Calculated properties

Crystal	Symmetry	Case	Method	Remark	Result
monoclinic HfO₂	P2₁/c, monoclinic	nearest-neighbor Lu_Hf–Si_Hf pair, in its lowest form at each charge	HSE06	not checked against measurements	relaxation volume (charge -1, Fermi level at the valence band top) 5.3 Å³; relaxation volume (charge -1, Fermi level at the conduction band bottom) 5.2 Å³; slope of the formation energy with tensile biaxial strain in the (001) plane (charge -1, Fermi level at the valence band top) -44 meV/%; slope of the formation energy with tensile strain under uniaxial stress along [100] (charge -1, Fermi level at the valence band top) -115 meV/%
cubic TiC	Fm-3m, cubic	point defect Nᵢ, another low site, N takes a site of C and pushes that atom out, N next to 6 Ti and 1 C, host C displaced off the lattice sites, 0.17 Å from the nearest ideal C site	r2SCAN	rough, from a coarse k-mesh	relaxation volume 5.7 Å³
α-Al₂O₃	R-3c, rhombohedral	nearest-neighbor C_Al–C_O pair, in its lowest form at each charge	r2SCAN	not checked against measurements	relaxation volume (charge 0) 3.0 Å³
cubic TaC	Fm-3m, cubic	He at a vacancy trap on the C sublattice, He next to 3 Ta and 3 C	r2SCAN	rough, from a coarse k-mesh	relaxation volume 3.3 Å³
tetragonal Ta₄N₃	I4/mmm, tetragonal	point defect Fᵢ, another low site, F takes a site of N and pushes that atom out, F next to 5 Ta and 4 N, host N displaced off the lattice sites, 0.66 Å from the nearest ideal N site	r2SCAN	rough, from a coarse k-mesh	relaxation volume 7.3 Å³
quartz (SiO₂)	P3₂21, trigonal	nearest-neighbor Sn_Si–Kᵢ pair, in its lowest form at each charge	r2SCAN	depends on the cell's size; not checked against measurements	relaxation volume (charge +1, Fermi level at the valence band top) 41.8 Å³; relaxation volume (charge +1, Fermi level at the conduction band bottom) 56.7 Å³; slope of the formation energy with tensile biaxial strain in the (001) plane (charge +1, Fermi level at the valence band top) -179 meV/%; slope of the formation energy with tensile strain under uniaxial stress along [100] (charge +1, Fermi level at the valence band top, minimum over orientations) -109 meV/%; slope of the formation energy with tensile strain under uniaxial stress along [100] (charge +1, Fermi level at the valence band top, maximum over orientations) -21 meV/%
m-ZrO₂	-	nearest-neighbor Cl_O–Mg_Zr pair, in its lowest form at each charge	r2SCAN	not checked against measurements	relaxation volume (charge -1, Fermi level at the valence band top) 7.8 Å³; relaxation volume (charge -1, Fermi level at the conduction band bottom) 7.7 Å³; slope of the formation energy with tensile biaxial strain in the (001) plane (charge -1, Fermi level at the valence band top) -136 meV/%; slope of the formation energy with tensile strain under uniaxial stress along [100] (charge -1, Fermi level at the valence band top) -73 meV/%
zinc-blende InP	F-43m	C on P's site next to a vacancy of P, in its lowest form at each charge	HSE06	-	relaxation volume (charge 0) -30.2 Å³; slope of the formation energy with tensile biaxial strain in the (001) plane (charge 0, minimum over orientations) 85 meV/%; slope of the formation energy with tensile biaxial strain in the (001) plane (charge 0, maximum over orientations) 166 meV/%; slope of the formation energy with tensile strain under uniaxial stress along [110] (charge 0, minimum over orientations) 26 meV/%; slope of the formation energy with tensile strain under uniaxial stress along [110] (charge 0, maximum over orientations) 126 meV/%
tetragonal MoSi₂	I4/mmm, tetragonal	fluorine interstitial migration, at the highest saddle for diffusion within the (001) plane, F next to 2 Si and 1 Mo	r2SCAN	rough, from a coarse k-mesh	relaxation volume 13.9 Å³
diamond cubic Si	Fd-3m	In on Si's site next to interstitial Ni, in its lowest form at each charge	r2SCAN	-	relaxation volume (charge -1, Fermi level at the valence band top) 14.5 Å³; relaxation volume (charge -1, Fermi level at the conduction band bottom) 17.4 Å³; slope of the formation energy with tensile biaxial strain in the (001) plane (charge -1, Fermi level at the valence band top) -111 meV/%; slope of the formation energy with tensile strain under uniaxial stress along [110] (charge -1, Fermi level at the valence band top, minimum over orientations) -58 meV/%; slope of the formation energy with tensile strain under uniaxial stress along [110] (charge -1, Fermi level at the valence band top, maximum over orientations) -47 meV/%
cubic BAs	F-43m	As on B's site next to Be on B's site, in its lowest form at each charge	DD-r²SCAN	not checked against measurements	relaxation volume (charge 0) 22.8 Å³; slope of the formation energy with tensile biaxial strain in the (001) plane (charge 0, minimum over orientations) -324 meV/%; slope of the formation energy with tensile biaxial strain in the (001) plane (charge 0, maximum over orientations) -305 meV/%; slope of the formation energy with tensile strain under uniaxial stress along [110] (charge 0, minimum over orientations) -170 meV/%; slope of the formation energy with tensile strain under uniaxial stress along [110] (charge 0, maximum over orientations) -130 meV/%
β-Ga₂O₃	-	nearest-neighbor Fe_Ga–Zn_Ga pair, in its lowest form at each charge	r2SCAN	the spin is unsure; not checked against measurements	relaxation volume (charge +1, Fermi level at the valence band top) -1.5 Å³; relaxation volume (charge +1, Fermi level at the conduction band bottom) 5.7 Å³
tetragonal ZrSiO₄	I4₁/amd, tetragonal	nearest-neighbor F_O–V_Zr pair, in its lowest form at each charge	DD-r²SCAN	not checked against measurements	relaxation volume (charge -3, Fermi level at the valence band top) 9.2 Å³; relaxation volume (charge -3, Fermi level at the conduction band bottom) -3.7 Å³; slope of the formation energy with tensile biaxial strain in the (001) plane (charge -3, Fermi level at the valence band top) -92 meV/%; slope of the formation energy with tensile strain under uniaxial stress along [100] (charge -3, Fermi level at the valence band top, minimum over orientations) -52 meV/%; slope of the formation energy with tensile strain under uniaxial stress along [100] (charge -3, Fermi level at the valence band top, maximum over orientations) -36 meV/%
hexagonal WC	P-6m2, hexagonal	N at a vacancy trap on the C sublattice, N next to 6 W and 2 C	r2SCAN	rough, from a coarse k-mesh	relaxation volume -0.8 Å³
Ge	-	nearest-neighbor As_Ge–As_Ge pair, in its lowest form at each charge	DD-r²SCAN	the pair may not be bound	relaxation volume (charge +2, Fermi level at the valence band top) 6.9 Å³; relaxation volume (charge +2, Fermi level at the conduction band bottom) 22.4 Å³; slope of the formation energy with tensile biaxial strain in the (001) plane (charge +2, Fermi level at the valence band top) -41 meV/%; slope of the formation energy with tensile strain under uniaxial stress along [110] (charge +2, Fermi level at the valence band top) -20 meV/%
rhombohedral LaAlO₃	R-3c, rhombohedral	nearest-neighbor N_O–V_La pair, in its lowest form at each charge	r2SCAN	rough, as the host's stress is far from linear; not checked against measurements	relaxation volume (charge +2, Fermi level at the valence band top) 6.2 Å³; relaxation volume (charge +2, Fermi level at the conduction band bottom) 4.3 Å³; slope of the formation energy with tensile biaxial strain in the (001) plane (charge +2, Fermi level at the valence band top) -143 meV/%; slope of the formation energy with tensile strain under uniaxial stress along [100] (charge +2, Fermi level at the valence band top, minimum over orientations) -116 meV/%; slope of the formation energy with tensile strain under uniaxial stress along [100] (charge +2, Fermi level at the valence band top, maximum over orientations) 27 meV/%